Simulation summary

crystal	method	work of separation [J/m^2]	minimum film–substrate interatomic distance [Å]	interfacial dipole step Δ_dip [eV]
P-4m2 AlInAs2(112) [zincblende (110)] on I-42d ZnSnAs2(110), fit 2	r2SCAN+rVV10	1.60	2.44	-0.06